Computed values

compound & symmetry & case & functional & remark & energy relative to the ordered C222 structure [meV/atom] \\
\hline
AlAs$_{6}$Ga$_{3}$In$_{2}$ & No. 1 & C2-type order, 43% pairs of dissimilar atoms & r2SCAN meta-GGA & - & -1.280 \\
TaNb2Si6 & I212121 & I212121 order with 33% unlike pairs & vdW-DF-cx & doubtful: it includes the strain energy of another functional's geometry & 0.044 \\
STe$_{2}$Zn$_{3}$ & No. 24 & - & DFT-LDA & doubtful: it includes the strain energy of another functional's geometry & 9.554 \\
Al$_{3}$Ca$_{2}$Ga$_{5}$ & No. 3 & - & HSE06 hybrid DFT & doubtful: it includes the strain energy of another functional's geometry & 45.94 \\
Au$_{2}$Ni$_{3}$PdTa$_{2}$ & No. 72 & Ibam-type order, 50% pairs of dissimilar atoms & vdW-DF2 & doubtful: it includes the strain energy of another functional's geometry & -6.283 \\
Mn2Al3Ga3 & P2/m & - & r2SCAN meta-GGA & doubtful: it includes the strain energy of another functional's geometry & 15.01 \\